Within HSE06 on r²SCAN geometries, an In atom (bonded to 6 O; 3.72 Å from the defect) at an O vacancy holding one H (charge +1; as H on metal; the missing O was bonded to 2 In and 1 Ga; nearest metals Ga at 1.9 Å, In at 2.1 Å, In at 2.7 Å, In at 3.3 Å and In at 3.5 Å) in amorphous In-Ga-O with In:Ga = 2:1 (remark: such values missed their lab check, which had only other elements; a learned potential made the glass) is found to have a C_Q(¹¹⁵In) of 429 MHz.
Within DD-PBE0 on HSE06 geometries, a defect pair of As on the Si site and Hf on the Si site in alpha-quartz SiO2 (space group P3_221) (charge 0, spin 1/2, about C1 symmetry, nucleus: O with 1 Si at 1.63 Å and 1 As at 1.75 Å, 1.75 Å from the atom with the most spin) (remark: this charge is never the stable one) is found to have an isotropic hyperfine interaction with the oxygen-17 nucleus of -38.3 MHz, an electron–nuclear dipolar coupling constant T for ¹⁷O (A∥ = A_iso + 2T) of -9.55 MHz, a ¹⁷O NQCC of -7.60 MHz and an atomic spin population (Voronoi partitioning) of 0.051 electrons.
Within harmonic transition-state theory on optB88-vdW//rev-vdW-DF2, the surface reaction SiBrN(CH3)2_ads → N(CH3)2_ads + SiBr_ads on Mo5Si3(110), Si termination (remark: the same calculation in rev-vdW-DF2 missed its lab check on barriers) is found to have a log10(k_1/s⁻¹), forward step, T = 200 °C of 2.0, a log10(k_1/s⁻¹), forward step, T = 300 °C of 3.7, a log10(k_1/s⁻¹), forward step, T = 400 °C of 4.9 and a lg(k_rev/s⁻¹) at 300 °C, site-normalised, unit coverages of 1.9.
Within harmonic transition-state theory on optB88-vdW//rev-vdW-DF2, the reaction Rh(C2H4)2(acac)* + H* → Rh(C2H4)2* + Hacac* on Rh(100) (Hacac: acetylacetone (enol), acac: acetylacetonate) (remark: the same calculation in rev-vdW-DF2 missed its lab check on barriers; the saddle is only one stage's, and another may be higher; DFT didn't follow the whole path) is found to have a common logarithm of the rate constant of the forward reaction in s⁻¹ per site, at 200 °C and unit coverages of 0.5, a common logarithm of the rate constant of the forward reaction in s⁻¹ per site, at 300 °C and unit coverages of 2.9, a common logarithm of the rate constant of the forward reaction in s⁻¹ per site, at 400 °C and unit coverages of 4.5 and a lg(k_rev/s⁻¹) at 300 °C, site-normalised, unit coverages of -3.3.